DFT results

* Ga1 In1 O3 in Cm, -2.4% uniaxial strain along [010]: r2SCAN meta-GGA direction-averaged hole mass m_h (harmonic mean) 3.980 m_0
* C1 N6 Ti7 in R-3m, +2.4% uniaxial strain along [0001]: DFT-LDA density of states within about 0.4 eV of the Fermi energy 0.403 states/eV per atom
* O3 Sn1 Zr1 in R3m, +1% biaxial strain in the (0001) plane: PBE+D3(BJ)-ATM (remark: without LO-TO splitting) top zone-centre optical mode 552 1/cm
* Mn4 Ni4 P7 in I4/mmm: GGA-PBE computed k-mesh bandgap (can be wider than the actual bandgap, values under 0.1 eV given as 0) 0.00 eV